DFT results

Ru2VSi (Fm-3m); r2SCAN, from the Fermi surface; mean plasma energy ħω_p 2.18 eV